gas-phase dissociative electron attachment e⁻ + IrCp(CO)(N2) → Ir(CO)(N2)⁻ + Cp; PBE0-D3(BJ)//ωB97X-D3(BJ) (remark: not checked against measurements); thermochemical threshold energy at 0 K 1.92 eV
monoclinic HfO2 with a (130) twin boundary; PBEsol (remark: from thin grains and few k-points, so it can be tenths of an eV off; a lower structure may exist); calculated band gap 3.90 eV